Simulation summary

Within r2SCAN ΔSCF on r2SCAN+rVV10 geometries, a C atom (in C7H11Ru; bonded to 3 C and Ru; one of 2 alike) of the adsorbed product of the step O-H* + Ru(EtCp)(dmpd) → O-Ru(dmpd)* + EtCpH (dmpd = 2,4-dimethylpentadienyl) on (101) surface of α-cristobalite SiO₂ with a single-silanol density of 4.9 nm⁻² (θ = 0.61 nm⁻²) (remark: its lab check passed, but had no case like this; the product may have lower forms) is found to have a binding energy E_b of the carbon 1s level with respect to the vacuum level of the surface without adsorbates (calibrated to one measured line) of 290.68 eV.
Within RPBE ΔSCF on r2SCAN+rVV10 geometries, a C atom (in CH3; bonded to 3 H, and to 3 Ru of the surface) of the adsorbed product of the step SiMe3* → SiMe2* + Me* (earlier: SiMe3(NMe2) dissociates at its bond to NMe2) on bare Ru(0001) (coverage 0.99 per nm²) (remark: its lab check passed, but had no case like this; the product may have lower forms) is found to have a C 1s core-electron binding energy (CEBE) from E_F on a scale anchored to one measured line of 284.24 eV.